Computed values

PBEsol gives NaYIn2Cl6 [R3] a m_e* of 1.06 m0.
SevenNet-0 (machine-learned potential) predicts that Si4GeSn3 [Cmm2] (remark: without LO-TO splitting) has an ω_max(Γ) of 435 1/cm.